Formula	Space group	System	Theory	Result
orthorhombic copper germanium selenide	Imm2	-	DFT (LDA)	DOS near EF (about ±0.2 eV) 0.145 states/eV per atom
MgBiO3	R-3	(11-20) surface, 8.4 Å film	hybrid DFT (HSE06)	surface formation energy 0.81 J/m²
Mn2FeGa	P4/mmm	neutral interstitial He (He_i), vs. pure elements, 32 atoms/cell	SevenNet-l3i5 (machine-learned potential)	formation enthalpy 1.65 eV
MnGa4	Im-3m	Pt substituting for Ga (PtGa), substitution level 1/32	DFT (r2SCAN)	DOS near EF (about ±0.4 eV) 0.285 states/eV per atom; total spin magnetic moment of the cell 0.001 μ_B; highest spin magnetic moment among all atomic sites 2.072 μ_B
NiAu5Cu6	Cmmm	-	MACE-MPA-0 (machine-learned potential)	ΔEf -0.02 eV atom⁻¹
(100)-oriented V3Ga2 surface	P4/mbm	13.0 Å slab	DFT (r2SCAN)	mean NN distance 2.491 Å; separation of the film's two opposite outermost atomic planes 12.31 Å; shortest interatomic distance 2.439 Å
SrLaAuGe	F-43m	(110) surface, 10.6 Å film	DFT (r2SCAN)	mean NN distance 3.116 Å; separation of the film's two opposite outermost atomic planes 8.692 Å; shortest interatomic distance 3.018 Å
ordered Cd0.2Zn0.8S0.4Te0.6	R3m	-	Stillinger-Weber (force field)	VRH shear modulus G 31.46 GPa; Young's modulus (Voigt–Reuss–Hill average) 82.74 GPa; elastic tensor component C11 130.1 GPa; elastic tensor component C12 59.06 GPa; elastic tensor component C13 46.30 GPa; elastic tensor component C33 111.7 GPa